Calculated properties

Formula; Symmetry; System; Theory; Remark; Defect formation energy at the valence band maximum (q = +3) [eV]; Defect formation energy at the valence band maximum (q = +2) [eV]; Defect formation energy at the valence band maximum (q = 0) [eV]; Defect formation energy at the valence band maximum (q = -1) [eV]
tin disulfide (SnS2); #166; point defect P_S, 6c site at fractional coordinates (0, 0, 0.25), growth optimized for forming this defect; r2SCAN+rVV10 with HSE06 band edges; further charges may be stable; -2.18; -0.67; 1.80; 3.00